Calculated properties

When Ba2CuIr3Sb4 in P-4m2, No. 115 is calculated with r2SCAN, the CIELAB lightness L* is 71, the CIE 1976 a* coordinate is 2, the b* is 10 and the C*ab is 10.
When IrNV2 in R-3m, No. 166 is calculated with r2SCAN, the CIELAB lightness L* is 83, the CIE 1976 a* coordinate is 4, the b* is -2 and the C*ab is 5.
When Co7Rh in P-6m2 is calculated with r2SCAN, the CIELAB lightness L* is 86, the CIE 1976 a* coordinate is -2, the b* is 0.00 and the C*ab is 2.
We ran r2SCAN on C4Fe4GdSr in P4/mmm, No. 123 and found that its CIELAB lightness L* is 75, its CIE 1976 a* coordinate is -4, its b* is 4 and its C*ab is 6.
We ran r2SCAN on B2La3N3Ru2 in I4/mmm, No. 139 and found that its CIELAB lightness L* is 71, its CIE 1976 a* coordinate is 7, its b* is 9 and its C*ab is 12.
When Rb2Au2Sn in C2/c is calculated with r2SCAN, the CIELAB lightness L* is 74, the CIE 1976 a* coordinate is 1, the b* is -3 and the C*ab is 3.
We ran r2SCAN on Pt4Y in Imma, No. 74 and found that its CIELAB lightness L* is 81, its CIE 1976 a* coordinate is 1, its b* is 2 and its C*ab is 3.
We ran r2SCAN on Al5NbRh4 in P4/mmm, No. 123 and found that its CIELAB lightness L* is 76, its CIE 1976 a* coordinate is 2, its b* is 5 and its C*ab is 6.
We ran r2SCAN on CHf2P in R-3m, No. 166 and found that its CIELAB lightness L* is 69, its CIE 1976 a* coordinate is -1, its b* is 3 and its C*ab is 3.
We ran r2SCAN on Rh7Sb6Sc4 in Im-3m, No. 229 and found that its CIELAB lightness L* is 76, its CIE 1976 a* coordinate is -2, its b* is 4 and its C*ab is 4.
When Cu2In3La3Pd in P-62m, No. 189 is calculated with r2SCAN, the CIELAB lightness L* is 80, the CIE 1976 a* coordinate is -2, the b* is 4 and the C*ab is 5.
We ran r2SCAN on Cu2GePdSe4 in I-42m, No. 121 and found that its CIELAB lightness L* is 56, its CIE 1976 a* coordinate is 8, its b* is 7 and its C*ab is 10.
When CuIn3La3Pd2 in P-62m, No. 189 is calculated with r2SCAN, the CIELAB lightness L* is 79, the CIE 1976 a* coordinate is -1, the b* is 8 and the C*ab is 8.
We ran r2SCAN on CuIrSc3 in Cmcm, No. 63 and found that its CIELAB lightness L* is 71, its CIE 1976 a* coordinate is 3, its b* is 11 and its C*ab is 11.
We ran r2SCAN on Mg2NiSn2 in C2/m, No. 12 and found that its CIELAB lightness L* is 81, its CIE 1976 a* coordinate is -1, its b* is 1 and its C*ab is 1.
We ran r2SCAN on Li3Pd3Zn2 in R3m, No. 160 and found that its CIELAB lightness L* is 82, its CIE 1976 a* coordinate is 2, its b* is 3 and its C*ab is 4.
We ran r2SCAN on InRu6Ta5 in P2/m, No. 10 and found that its CIELAB lightness L* is 78, its CIE 1976 a* coordinate is 0.00, its b* is -1 and its C*ab is 1.
We ran r2SCAN on La4RuIr in Cmmm and found that its CIELAB lightness L* is 77, its CIE 1976 a* coordinate is 1, its b* is 5 and its C*ab is 5.
We ran r2SCAN on MnPt5 in Cmmm and found that its CIELAB lightness L* is 85, its CIE 1976 a* coordinate is 0.00, its b* is 2 and its C*ab is 2.
When SnTaTi2 in Cmcm, No. 63 is calculated with r2SCAN, the CIELAB lightness L* is 76, the CIE 1976 a* coordinate is 0.00, the b* is 4 and the C*ab is 4.
We ran r2SCAN on AuBaGa2Ni in P4/nmm, No. 129 and found that its CIELAB lightness L* is 81, its CIE 1976 a* coordinate is 1, its b* is 7 and its C*ab is 7.
When CoTeSe2 in C2/m is calculated with r2SCAN, the CIELAB lightness L* is 78, the CIE 1976 a* coordinate is -5, the b* is 4 and the C*ab is 6.
When IrNb12Sn3 in Pmmm, No. 47 is calculated with r2SCAN, the CIELAB lightness L* is 83, the CIE 1976 a* coordinate is 0.00, the b* is 4 and the C*ab is 4.
When Ca2Ga7Ir in P-4m2, No. 115 is calculated with r2SCAN, the CIELAB lightness L* is 82, the CIE 1976 a* coordinate is 0.00, the b* is -1 and the C*ab is 1.